Calculated properties

## amorphous Si₃N₄ with 4.3×10¹⁴ cm⁻² NH₂ and 4.3×10¹⁴ cm⁻² NH, reaction C2H5S2* + H* → ethanedithiol at a full inhibitor layer of 1,2-ethanedithiol (bound by ethanedithiol + NH2* → C2H5S2* + NH3; 3.4 per nm²), 1.16 nm² cell
ωB97M-V//r²SCAN+rVV10 results
remark: r2SCAN+rVV10 missed its lab check on layers' densities and losses; its edge-sharing tetrahedra may be unusually reactive; one patch of a glass that a learned potential made; the adsorbed product is no minimum; the reference surface relaxed to a lower form; the slab has a lower form
heat of reaction at the DFT energy level (ΔE), to adsorbed products: 2.89 eV
by-product desorption energy: 0.67 eV

## clean W(110), tetrakis(dimethylamido)hafnium adsorbed on a full inhibitor layer of (tert-butyl)(dimethylamino)dimethylsilane (bound by SiMe2(tBu)(NMe2) → SiC8H20N* + ½ H2; 2.0 per nm²), less one molecule per cell,, 1.48 nm² cell
optB88-vdW//r²SCAN+rVV10 results
remark: not checked against measurements
molecular adsorption energy, E(surface + molecule) − E(surface) − E(molecule): -0.98 eV

## a-HfO₂ surface terminated by OH (6.7 nm⁻²), with Ru(PhEt)(Et-chd) anchored through Ru to the O of a surface O-H group whose H has moved to the Et-chd ligand, reaction Ru(PhEt)(Et-chd·H)* + H2 → RuH(PhEt)(Et-chd·H)* + H* (with that H on an atom that held the fragment), 1.19 nm² cell, gas at 10 Pa
transition-state theory on HSE06-D3(BJ)//r²SCAN+rVV10 results
remark: not checked against measurements; a lower path may exist; one patch of a glass that a learned potential made; the precursor's own reaction is doubtful; with estimated vibrations
log10[k(250 °C)/s⁻¹] for the adsorbed precursor state reacting: 1.9

## amorphous MoO₃ with 4.1 OH/nm² (model of the native oxide on Mo), reaction MoCl5 → MoCl4* + Cl* at a full inhibitor layer of bis(dimethylamino)dimethylsilane (bound by SiMe2(NMe2)2 + H* → SiC4H12N* + C2H7N; 2.0 per nm²), less one molecule per cell,, 1.46 nm² cell, gas at 10 Pa
transition-state theory on rev-vdW-DF2//r²SCAN+rVV10 results
remark: not checked against measurements; a surface atom is drawn up, over an unknown barrier; one patch of a glass that a learned potential made; the product can fall back, so it assumes a further step that takes 1 s; the reference layer relaxed to a lower form; the top may be a constrained point on the way into the layer; with estimated vibrations
lg(r_net / s⁻¹) per site, competing pathways excluded, T = 250 °C: -2.7
lg(r_net / s⁻¹) per site, competing pathways excluded, T = 400 °C: -5.1
lg(r_net / s⁻¹) per site, competing pathways excluded, T = 550 °C: -6.6

## clean Ru(0001), reaction [C7H7N]H* + Hf(NMe2)4 → [C7H7N]Hf(NMe2)3* + HNMe2 (Hf(NMe2)4 = tetrakis(dimethylamido)hafnium) at a full inhibitor layer of p-toluidine (bound by toluidine → C7H8N* + ½ H2; 1.9 per nm²), 1.57 nm² cell, gas at 10 Pa
transition-state theory on rev-vdW-DF2//r²SCAN+rVV10 results
remark: not checked against measurements; with estimated vibrations
Arrhenius activation energy for reaction from the adsorbed state (250 °C): 0.69 eV
log10[k(250 °C)/s⁻¹] for the adsorbed precursor state reacting: 1.9
log10 of the reverse rate constant in s⁻¹ at 250 °C: 8.6
log10 of the reactive sticking coefficient at 250 °C: -11.4

## bare TiN(100), reaction NiCp2 → Ni(C5H5)* + C5H5* (NiCp2 = bis(cyclopentadienyl)nickel), 1.16 nm² cell, gas at 10 Pa
transition-state theory on optB88-vdW//r²SCAN+rVV10 results
remark: r2SCAN+rVV10 missed its lab check on sticking probabilities; from a constrained structure, not a true saddle; with estimated vibrations
log10 of the reverse rate constant in s⁻¹ at 250 °C: -1.8
log10 of the reactive sticking coefficient at 250 °C: 0.0

## amorphous SiO₂ surface bearing 4.1 OH groups per nm², MoCl5 adsorbed on a full inhibitor layer of benzoic acid (bound by PhCOOH + OH* → C7H5O2* + H2O; 3.4 per nm²), less one molecule per cell,, 1.45 nm² cell
transition-state theory on optB88-vdW//r²SCAN+rVV10 results
remark: not checked against measurements; one patch of a glass that a learned potential made; the slab has a lower form; with estimated vibrations
Arrhenius E_des for intact molecular desorption at 400 °C: 1.47 eV
lg(k_des/s⁻¹), molecular desorption, T = 250 °C: 4.3
lg(k_des/s⁻¹), molecular desorption, T = 400 °C: 7.5
lg(k_des/s⁻¹), molecular desorption, T = 550 °C: 9.4

## amorphous Ta₂O₅ surface bearing 4.7 OH groups per nm², reaction MoCp2H2 → MoH(C5H5)2* + H* (MoCp2H2 = bis(cyclopentadienyl)dihydridomolybdenum), 1.27 nm² cell, gas at 10 Pa
transition-state theory on optB88-vdW//r²SCAN+rVV10 results
remark: r2SCAN+rVV10 missed its lab check on sticking probabilities; one patch of a glass that a learned potential made; the product can fall back, so it assumes a further step that takes 1 s; the slab has a lower form; with estimated vibrations
lg(r_net / s⁻¹) per site, competing pathways excluded, T = 150 °C: -11.0
lg(r_net / s⁻¹) per site, competing pathways excluded, T = 250 °C: -9.7
lg(r_net / s⁻¹) per site, competing pathways excluded, T = 350 °C: -10.3
lg(r_net / s⁻¹) per site, competing pathways excluded, T = 450 °C: -10.8

## clean Cu(110), reaction Ru(tmm)(CO)3 → Ru(tmm)(CO)2* + CO* (Ru(tmm)(CO)3 = tricarbonyl(trimethylenemethane)ruthenium) at a full inhibitor layer of aniline (bound by aniline → C6H6N* + ½ H2; 3.7 per nm²), less one molecule per cell,, 1.08 nm² cell
r²SCAN+rVV10 results
remark: the inhibitors move aside, over an unknown barrier
net Bader charge of the reacting Ru atom at the TS: 0.60 e
net Bader charge of the reacting C atom at the TS: 0.88 e

## Si0.5Ge0.5(100)-(2×1), with one H on each dimer atom, reaction Ge-H* + MoOCl4 → Ge-Cl* + MoHOCl3, 1.22 nm² cell, gas at 10 Pa
transition-state theory on optB88-vdW//r²SCAN+rVV10 results
remark: r2SCAN+rVV10 missed its lab check on sticking probabilities; an electron probably moves on adsorption; one random arrangement of the alloy; with estimated vibrations
log10[k(250 °C)/s⁻¹] for the adsorbed precursor state reacting: 4.6

## GaN(0001) with a mixed 3:1 OH:H₂O termination, one group on every top Ga atom, reaction MoCl5 → MoCl5* (in which the surface's O-H bond parts), 1.05 nm² cell
HSE06-D3(BJ)//r²SCAN+rVV10 results
remark: r2SCAN+rVV10 missed its lab check on barriers; a lower, reacted state exists; from a constrained structure, not a true saddle; includes a surface proton's move; the polar slab has an unscreened field; the slab has a lower form
activation barrier from the adsorbed state: 1.63 eV

## amorphous Al₂O₃ surface bearing 7.2 OH groups per nm², reaction O-H* + WOCl4 → O-WOCl3* + HCl at a full inhibitor layer of aniline (bound by aniline + OH* → C6H6N* + H2O; 4.5 per nm²), 1.11 nm² cell, gas at 10 Pa
transition-state theory on r²SCAN+rVV10 results
remark: not checked against measurements; from a constrained structure, not a true saddle; its electronic state is in doubt; one patch of a glass that a learned potential made; the slab has a lower form; with estimated vibrations
log10 of the prefactor of the reaction from the adsorbed state in s⁻¹ at 400 °C: 12.3
log10[k(400 °C)/s⁻¹] for the adsorbed precursor state reacting: -17.2

## hydroxylated wurtzite ZnO(0001) (5.6 bridging OH/nm²), reaction Hf(NEtMe)4 → Hf(NEtMe)3* + NEtMe* (with further changes of bonds; Hf(NEtMe)4 = tetrakis(ethylmethylamido)hafnium), 1.08 nm² cell
HSE06-D3(BJ)//r²SCAN+rVV10 results
remark: r2SCAN+rVV10 missed its lab check on barriers; crowded by its periodic images; the polar slab has an unscreened field
E_TS relative to the separated reactants: -2.71 eV